DFT results

YAgSnSb [P4/nmm], (103) surface | r²SCAN | surface energy 0.77 J/m2
Zr4AsTe5 [R-3m] | r²SCAN | shear modulus 18 GPa | Young's modulus 45 GPa
Sr2ZnSi [P21/m] | r²SCAN | bulk modulus 35 GPa
NaAg15Al16Te8Se24 [P1] | HSEsol | formation energy -0.69 eV/atom